Relaxed structures from a DFT study of these cases:
- a Ge dangling bond (backed by two O and one Ge) with Sb in place of the Ge near the interface of GeO2 on Ge(001) (model 2)
- a Ge dangling bond (backed by two O and one Ge) near the interface of GeO2 on Ge(001) (model 2)

They can include metastable forms and reference structures, such as a clean host or a free molecule. Learned potentials proposed many of the starting structures, and made any amorphous part.

A periodic cell (Ge123H3O64Sb), relaxed in HSE06:
191
Lattice="11.3532 0 0 0 11.3532 0 -0.3471 0.6245 28.2975" pbc="T T T"
O 11.145 2.511 0.113
Ge 4.59 4.342 0.144
Ge 7.675 1.685 0.218
O 6.244 8.174 0.158
O 0.677 8.384 0.187
O 4.036 9.823 0.362
O 9.882 10.173 0.91
O 9.578 4.523 1.032
Ge 2.927 5.745 1.405
Ge 5.25 8.98 1.361
Ge 11.098 9.024 1.549
Ge 5.891 2.845 1.573
Ge 8.433 5.729 1.652
Ge 8.743 11.353 1.653
Ge 2.288 0.769 1.779
Ge 0.42 2.45 1.775
Ge 1.407 4.438 2.841
Ge 6.942 10.162 2.833
Ge 4.15 7.301 2.853
Ge 9.84 7.326 2.862
Ge 4.231 1.656 2.979
Ge 1.322 10.232 3.012
Ge 9.96 1.512 3.141
Ge 7.007 4.399 3.091
Ge 11.29 5.866 4.245
Ge 2.747 8.704 4.312
Ge 8.353 8.692 4.279
Ge 5.609 0.185 4.363
Ge 8.49 3 4.429
Ge 2.837 3.127 4.374
Ge 5.574 5.921 4.364
Ge -0.052 0.133 4.583
Ge 1.323 7.276 5.733
Ge 1.428 1.646 5.804
Ge 7.024 1.595 5.804
Ge 4.187 4.513 5.83
Ge 9.927 4.454 5.763
Ge 7.033 7.287 5.783
Ge 4.194 10.097 5.76
Ge 9.776 10.056 5.807
Ge 2.806 0.189 7.192
Ge 8.426 0.167 7.222
Ge -0.021 3.04 7.206
Ge 5.612 3.048 7.195
Ge 2.739 5.898 7.214
Ge 8.472 5.853 7.167
Ge 5.61 8.698 7.199
Ge 11.237 8.655 7.182
Ge 4.203 1.614 8.618
Ge 9.883 1.599 8.599
Ge 7.047 4.452 8.603
Ge 9.864 7.238 8.635
Ge 4.19 7.285 8.623
Ge 1.328 10.121 8.557
Ge 7.016 10.118 8.64
Ge 1.359 4.451 8.653
Ge 8.462 3.026 10.003
Ge 5.612 5.845 10.036
Ge 2.749 8.721 9.977
Ge 8.427 8.658 10.024
Ge -0.053 11.532 10.026
Ge 5.619 11.568 10.034
Ge 2.782 3.018 10.056
Ge -0.071 5.842 10.069
Ge 7.032 1.65 11.443
Ge 1.385 7.288 11.42
Ge 4.165 10.138 11.382
Ge 9.872 10.069 11.406
Ge 1.36 1.598 11.48
Ge 4.214 4.421 11.49
Ge 9.851 4.413 11.469
Ge 7.002 7.27 11.479
Ge -0.046 8.663 12.835
Ge 5.518 8.713 12.819
Ge 8.416 11.491 12.752
Ge -0.075 3.013 12.896
Ge 8.424 5.826 12.884
Ge 2.802 5.891 12.857
Ge 2.831 11.536 12.863
Ge 5.636 3.03 12.954
Ge 9.816 1.492 14.184
Ge 1.426 10.057 14.213
Ge 6.944 10.152 14.171
Ge 1.375 4.496 14.259
Ge 9.935 7.198 14.251
Ge 4.161 7.321 14.346
Ge 4.257 1.532 14.361
Ge 7.035 4.465 14.421
Ge 8.288 8.568 15.397
Ge 0.017 11.508 15.51
Ge 8.406 2.852 15.629
Ge 2.83 3.079 15.586
Ge -0.069 5.815 15.781
Ge 5.897 6.278 15.773
Ge 2.695 8.664 15.803
Ge 5.67 11.437 15.843
O 7.168 7.435 16.154
H 3.681 3.953 16.519
Ge 1.25 1.764 16.84
O 8.822 9.473 16.801
Ge 10.142 3.948 16.906
Ge 7.104 1.552 17.24
Ge 4.07 10.087 17.238
Ge 10.401 10.097 17.221
Ge 1.054 7.44 17.272
O 5.273 6.185 17.44
O 0.067 2.894 17.562
O -0.039 8.711 17.832
O 5.899 2.668 18.036
Ge 2.639 0.478 18.405
O 9.198 4.278 18.36
O 4.636 8.909 18.471
O 10.129 11.267 18.488
O 1.637 6.625 18.745
Ge 5.309 7.324 18.776
O 7.457 10.371 19.098
Sb 8.534 0.645 19.342
O 3.477 1.772 19.3
Ge 5.084 2.364 19.541
O 1.623 10.884 19.492
O 6.794 7.684 19.641
O 4.393 6.387 19.946
Ge 9.707 4.375 20.01
O 10.658 5.824 20.188
Ge 1.052 5.909 20.23
O 5.995 1.102 20.375
Ge 7.274 9.199 20.354
O 1.659 4.261 20.457
O 10.564 2.959 20.585
O 5.123 3.668 20.669
O 8.19 4.318 20.83
Ge 0.976 11.196 21.075
Ge 4.933 5.303 21.192
O 8.781 8.92 21.155
O 10.619 10.956 21.306
Ge 0.765 3.053 21.382
O 1.457 1.474 21.46
O 6.3 9.927 21.636
O 1.417 6.848 21.653
Ge 5.636 11.52 21.802
O 3.938 11.207 21.994
O 6.324 5.849 22.09
O 1.591 9.91 22.063
O 3.845 8.235 22.206
Ge 9.707 9.856 22.308
Ge 7.751 4.915 22.396
O 3.674 5.336 22.393
Ge 2.85 6.84 22.64
Ge 3.205 9.79 22.658
O 0.525 3.584 23.015
O 9.112 5.82 22.987
O 6.063 1.023 23.233
O 10.386 8.534 23.2
O 8.812 10.938 23.354
O 7.446 3.596 23.469
Ge 9.316 7.313 23.858
O 7.697 7.97 24.013
Ge 6.659 2.286 24.258
O 0.65 11.103 24.273
O 2.607 7.021 24.358
O 3.085 9.805 24.425
H 1.424 10.532 24.399
Ge 0.971 3.284 24.666
O 2.637 2.76 24.764
Ge 8.487 11.229 25.047
O 7.886 1.51 25.219
O 5.417 2.956 25.278
O 10.195 7.031 25.312
Ge 3.368 8.288 25.302
O 0.739 4.834 25.388
O 5.109 8.169 25.366
Ge 6.822 8.507 25.427
O -0.035 2.146 25.518
O 7.197 10.201 25.637
Ge 0.152 11.781 25.786
Ge 3.847 2.79 26.014
O 9.889 11.158 26.093
Ge 10.811 5.68 26.189
O 9.431 4.669 26.556
O 7.517 7.545 26.702
O 2.503 8.277 26.804
O 3.86 1.318 26.967
O 1.314 11.356 27.024
O 3.49 4.137 27.068
H 6.663 1.805 27.251
O 0.222 6.388 27.576
O 5.36 6.104 27.688
Ge 1.358 7.654 28.014
Ge 2.721 11.804 28.003
Ge 9.211 3.867 28.098
Ge 6.631 7.224 28.171
